Calculated properties

Sc3Ru2Al in P4/mmm, (101) surface, 12.3 Å film
functional: DFT-r2SCAN
vacuum work function: 3.73 eV

Si5Sr3 in P31m, neutral missing silicon atom (3-fold site), 48-atom simulation cell
functional: vdW-DF2
electronic density of states near the Fermi level (within about 0.4 eV): 0.354 states/eV per atom

Nb3V4Sn2 in P-3m1, neutral Nb-on-V antisite (next to 1 V), 36-atom cell
functional: DFT-r2SCAN
remark: doubtful: the cells may be in different spin or electronic states, so their differences needn't come from the stated change
electronic density of states near the Fermi level (within about 0.4 eV): 0.625 states/eV per atom
near-E_F spin polarization: -1.92 %
net spin magnetisation per cell: 0.759 μ_B
largest local spin magnetic moment μ_spin: 2.066 μ_B

ordered PtS0.8Se1.2 in P-3m1, neutral missing platinum atom (site 3 of 3), 60-site supercell, all Δμ = 0 relative to the elemental phases
functional: rev-vdW-DF2
remark: doubtful: it includes the strain energy of another functional's geometry
formation energy E_f: 3.74 eV